Computed values

Crystal, System, Functional, Remark, "Vacuum level shift relative to the unmodified surface, referenced to the electrostatic potential deep in the slab [eV]"
"Si0.5Ge0.5(100)-2×1 with one H per dimer atom, post-adsorption of 0.8 HCl/nm²", 1.23 nm² cell, r²SCAN+rVV10, "a rebuilt layer, which a real surface needn't reach; one random arrangement of the alloy; this method missed its lab check on level shifts", 0.19
"Cl adsorbed on clean Si(100)-p(2×2) with tilted dimers, 3.4 atoms/nm²", 1.18 nm² cell, RPBE//r²SCAN+rVV10, r2SCAN+rVV10 missed its lab check on level shifts, 0.46